Simulation summary

Calculations on MgRh2Bi2 [#59] with r²SCAN yield an average volume of magnesium atoms by Bader partitioning of 6.2 Å³, an average volume of rhodium atoms by Bader partitioning of 22.7 Å³ and an average volume of bismuth atoms by Bader partitioning of 26.0 Å³.
With r2SCAN+rVV10, we obtain for PaI4Cl [#87] an average volume of protactinium atoms by Bader partitioning of 20.2 Å³, an average volume of iodine atoms by Bader partitioning of 50.1 Å³ and an average volume of chlorine atoms by Bader partitioning of 32.1 Å³.
With r²SCAN, we obtain for NpMn2Si2 [#139] an average volume of neptunium atoms by Bader partitioning of 20.8 Å³, an average volume of manganese atoms by Bader partitioning of 13.3 Å³ and an average volume of silicon atoms by Bader partitioning of 18.7 Å³.
Calculations on Pd2Cu3Au [P4/mmm] with r²SCAN yield an average volume of palladium atoms by Bader partitioning of 15.7 Å³, an average volume of copper atoms by Bader partitioning of 10.8 Å³ and an average volume of gold atoms by Bader partitioning of 17.8 Å³.
Calculations on Sr3La [#194] with r²SCAN yield an average volume of strontium atoms by Bader partitioning of 36.3 Å³ and an average volume of lanthanum atoms by Bader partitioning of 94.6 Å³.
Calculations on C9H4ClErN2O8 [#2] with r2SCAN+rVV10 yield an average volume of erbium atoms by Bader partitioning of 12.3 Å³, an average volume of carbon atoms by Bader partitioning of 8.2 Å³, an average volume of oxygen atoms by Bader partitioning of 15.0 Å³, an average volume of nitrogen atoms by Bader partitioning of 15.1 Å³, an average volume of hydrogen atoms by Bader partitioning of 5.6 Å³ and an average volume of chlorine atoms by Bader partitioning of 5.2 Å³.
Calculations on Ba2RhZn4 [#139] with r²SCAN yield an average volume of barium atoms by Bader partitioning of 31.8 Å³, an average volume of rhodium atoms by Bader partitioning of 23.4 Å³ and an average volume of zinc atoms by Bader partitioning of 28.3 Å³.
Calculations on Dy2Ni3B6 [Cmmm] with r²SCAN yield an average volume of dysprosium atoms by Bader partitioning of 13.6 Å³, an average volume of nickel atoms by Bader partitioning of 11.3 Å³ and an average volume of boron atoms by Bader partitioning of 8.9 Å³.